the reaction CH2CCH* → CHCCH* + H* on Al/Ru-terminated RuAl(110) by harmonic transition-state theory on rev-vdW-DF2 (remark: this method missed its lab check on barriers) -> log10 of the forward rate constant in s⁻¹ at 200 °C 6.8, log10 of the forward rate constant in s⁻¹ at 300 °C 7.9, log10 of the forward rate constant in s⁻¹ at 400 °C 8.7, lg(k$_{rev}$/s⁻¹) at 300 °C, site-normalised, unit coverages 8.1
step AlCl3* → AlCl2* + Cl* on Cp-precovered NiAl(110) (Al/Ni termination, 3.7 Cp nm⁻²), 1.64 nm² cell by harmonic transition-state theory on rev-vdW-DF2 (remark: this method missed its lab check on clean surfaces' barriers; an adsorbed state may be short-lived; the saddle has no imaginary mode on a rigid slab; may be too fast, as any rise to the separated fragments isn't counted) -> log10 of the forward rate constant in s⁻¹ at 200 °C -0.6, log10 of the forward rate constant in s⁻¹ at 300 °C 1.6, log10 of the forward rate constant in s⁻¹ at 400 °C 3.1
SiI$_{2}$N(C(CH$_{3}$)(NCH$_{3}$))(CH$_{3}$)* → Me-amd* + SiI$_{2}$* over NiSi(010), Ni/Si termination, axes b < a < c, Me-amd: N,N'-dimethylacetamidinate by harmonic transition-state theory on RPBE//rev-vdW-DF2 -> log10 of the forward rate constant in s⁻¹ at 200 °C 3.5, log10 of the forward rate constant in s⁻¹ at 300 °C 5.3, log10 of the forward rate constant in s⁻¹ at 400 °C 6.5, lg(k$_{rev}$/s⁻¹) at 300 °C, site-normalised, unit coverages -5.8
H$_{2}$O$_{2}$(a) → OOH(a) + H(a) on the Mo(110) surface with a preadsorbed chlorine density of 8.9 atoms/nm², periodic surface cell of 1.12 square nanometres by harmonic transition-state theory on optB88-vdW//rev-vdW-DF2 (remark: the same calculation in rev-vdW-DF2 missed its lab check on clean surfaces' barriers; an adsorbed state may be short-lived; only a state on top of the layer, and a chemisorbed one may have been missed; only an estimate, as no saddle converged; may be too fast, as any rise to the separated fragments isn't counted; a reactant or product has no intact minimum) -> log10 of the forward rate constant in s⁻¹ at 200 °C 1.7, log10 of the forward rate constant in s⁻¹ at 300 °C 3.3, log10 of the forward rate constant in s⁻¹ at 400 °C 4.5
reaction AlCpI2* → AlCpI* + I* on Al/Rh-terminated RhAl(110) by harmonic transition-state theory on RPBE//rev-vdW-DF2 (remark: an adsorbate's ring lies on the surface, and has nearly left its metal) -> log10 of the forward rate constant in s⁻¹ at 200 °C 11.2, log10 of the forward rate constant in s⁻¹ at 300 °C 11.4, log10 of the forward rate constant in s⁻¹ at 400 °C 11.6, lg(k$_{rev}$/s⁻¹) at 300 °C, site-normalised, unit coverages 4.4
elementary step H$_{2}$O* → OH* + H* on C$_{2}$H$_{5}$-covered Ru(10$\bar{1}$5) with 5.9 preadsorbed C$_{2}$H$_{5}$ per nm², periodic surface cell of 1.35 square nanometres by harmonic transition-state theory on r2SCAN+rVV10//rev-vdW-DF2 (remark: the same calculation in rev-vdW-DF2 missed its lab check on clean surfaces' barriers; the layer has a lower arrangement that the search missed; the search may have missed a lower arrangement of the layer) -> log10 of the forward rate constant in s⁻¹ at 200 °C 7.7, log10 of the forward rate constant in s⁻¹ at 300 °C 8.4, log10 of the forward rate constant in s⁻¹ at 400 °C 8.9
the reaction Ta((CH3)3CN)(N(CH3)2)2(NH2)* → Ta((CH3)3CN)(N(CH3)2)(NH2)* + N(CH3)2* on N-terminated ε-TaN(10-11) by harmonic transition-state theory on rev-vdW-DF2 (remark: this method missed its lab check on barriers) -> log10 of the forward rate constant in s⁻¹ at 200 °C 10.0, log10 of the forward rate constant in s⁻¹ at 300 °C 10.7, log10 of the forward rate constant in s⁻¹ at 400 °C 11.2, lg(k$_{rev}$/s⁻¹) at 300 °C, site-normalised, unit coverages 0.5
elementary step Ir(CH$_{2}$CHCH$_{2}$)$_{3}$* → Ir(CH$_{2}$CHCH$_{2}$)$_{2}$(CH$_{2}$CCH$_{2}$)* + H* on CH$_{3}$C-covered Ir(111) with 5.0 preadsorbed CH$_{3}$C per nm², periodic surface cell of 1.61 square nanometres by harmonic transition-state theory on RPBE//rev-vdW-DF2 (remark: the barrier may be too low, as DFT didn't follow the whole path; the reactant is unbound in this method, so this means little) -> log10 of the forward rate constant in s⁻¹ at 200 °C 8.4, log10 of the forward rate constant in s⁻¹ at 300 °C 9.3, log10 of the forward rate constant in s⁻¹ at 400 °C 9.9
*CH$_{3}$C(O)O → *CH$_{3}$CO + *O over Pt(111) by harmonic transition-state theory on r2SCAN+rVV10//rev-vdW-DF2 (remark: the same calculation in rev-vdW-DF2 missed its lab check on barriers) -> log10 of the forward rate constant in s⁻¹ at 200 °C -3.2, log10 of the forward rate constant in s⁻¹ at 300 °C -0.5, log10 of the forward rate constant in s⁻¹ at 400 °C 1.3, lg(k$_{rev}$/s⁻¹) at 300 °C, site-normalised, unit coverages 4.0
Langmuir–Hinshelwood step NH$_{3}$* + O* → NH$_{2}$* + OH* on the (111) surface of Rh precovered with 9.9 O per nm², periodic surface cell of 1.01 square nanometres by harmonic transition-state theory on optB88-vdW//rev-vdW-DF2 (remark: the same calculation in rev-vdW-DF2 missed its lab check on clean surfaces' barriers; the layer rearranges into a higher form than its reference, and a lower one may exist; the search may have missed a lower arrangement of the layer) -> log10 of the forward rate coefficient in s⁻¹ per surface site at 200 °C, for unit coverages of the reactants -2.1, log10 of the forward rate coefficient in s⁻¹ per surface site at 300 °C, for unit coverages of the reactants 0.5, log10 of the forward rate coefficient in s⁻¹ per surface site at 400 °C, for unit coverages of the reactants 2.4
dissociation of adsorbed CHCHCHCC into adsorbed CHCHCC and CH on the Al-terminated Ni$_{2}$Al$_{3}$(10$\bar{1}$1) surface by harmonic transition-state theory on optB88-vdW//rev-vdW-DF2 (remark: the same calculation in rev-vdW-DF2 missed its lab check on barriers) -> log10 of the forward rate constant in s⁻¹ at 200 °C -2.6, log10 of the forward rate constant in s⁻¹ at 300 °C 0.2, log10 of the forward rate constant in s⁻¹ at 400 °C 2.1, lg(k$_{rev}$/s⁻¹) at 300 °C, site-normalised, unit coverages -5.9
the reaction Al(N(CH3)2)(Me-amd)* → Al(Me-amd)* + N(CH3)2* on Al/Cu-terminated η2-CuAl(001) (axes b < c < a), Me-amd: N,N'-dimethylacetamidinate by harmonic transition-state theory on optB88-vdW//rev-vdW-DF2 (remark: the same calculation in rev-vdW-DF2 missed its lab check on barriers; the barrier may be too low, as DFT didn't follow the whole path) -> log10 of the forward rate constant in s⁻¹ at 200 °C -3.6, log10 of the forward rate constant in s⁻¹ at 300 °C -0.5, log10 of the forward rate constant in s⁻¹ at 400 °C 1.6, lg(k$_{rev}$/s⁻¹) at 300 °C, site-normalised, unit coverages 3.5
the reaction Ni(tmeda)Cl2* + Zn* → Ni(tmeda)Cl* + ZnCl* on Ni(111), tmeda: tetramethylethylenediamine by harmonic transition-state theory on optB88-vdW//rev-vdW-DF2 (remark: the same calculation in rev-vdW-DF2 missed its lab check on barriers; only an estimate, as no saddle converged) -> log10 of the forward rate coefficient in s⁻¹ per surface site at 200 °C, for unit coverages of the reactants 9.5, log10 of the forward rate coefficient in s⁻¹ per surface site at 300 °C, for unit coverages of the reactants 9.9, log10 of the forward rate coefficient in s⁻¹ per surface site at 400 °C, for unit coverages of the reactants 10.3, lg(k$_{rev}$/s⁻¹) at 300 °C, site-normalised, unit coverages 1.7
surface reaction SiF$_{3}$N(CH$_{3}$)$_{2}$(a) → SiF$_{2}$N(CH$_{3}$)$_{2}$(a) + F(a) on the Si termination of HfSi(210) (unit cell axes b < c < a) by harmonic transition-state theory on r2SCAN+rVV10//rev-vdW-DF2 (remark: the same calculation in rev-vdW-DF2 missed its lab check on barriers; the barrier may be too low, as DFT didn't follow the whole path; DFT didn't follow the whole path) -> log10 of the forward rate constant in s⁻¹ at 200 °C 8.7, log10 of the forward rate constant in s⁻¹ at 300 °C 9.3, log10 of the forward rate constant in s⁻¹ at 400 °C 9.7, lg(k$_{rev}$/s⁻¹) at 300 °C, site-normalised, unit coverages 2.6, log10 of the reactive sticking coefficient at 300 °C -0.2
C54-TiSi$_{2}$(111) surface step SiHCl$_{3}$(a) → SiCl$_{3}$(a) + H(a) (Si-terminated, 4.4 CH$_{3}$CH(CH$_{3}$)O/nm² preadsorbed), periodic surface cell of 1.36 square nanometres by harmonic transition-state theory on RPBE//rev-vdW-DF2 (remark: the surface itself rearranges; the layer rearranges into a lower form than its reference; the layer has a lower arrangement that the search missed; the barrier may be too high, as the path starts above the reactants' lowest state; counts from the reactant's rearranged layer; the top may be too high, as its layer is in a higher form than the reactant's; the search may have missed a lower arrangement of the layer; the barrier may be too low, as DFT didn't follow the whole path; may be too fast, as any rise to the separated fragments isn't counted; the reactant is unbound in this method, so this means little) -> log10 of the forward rate constant in s⁻¹ at 200 °C -10.6, log10 of the forward rate constant in s⁻¹ at 300 °C -6.5, log10 of the forward rate constant in s⁻¹ at 400 °C -3.6
the reaction Hf(N(CH3)2)(Cp)* → Hf(Cp)* + N(CH3)2* on Hf/N-terminated HfN(100) by harmonic transition-state theory on rev-vdW-DF2 (remark: this method missed its lab check on barriers) -> log10 of the forward rate constant in s⁻¹ at 200 °C -4.2, log10 of the forward rate constant in s⁻¹ at 300 °C -1.1, log10 of the forward rate constant in s⁻¹ at 400 °C 1.0, lg(k$_{rev}$/s⁻¹) at 300 °C, site-normalised, unit coverages 7.4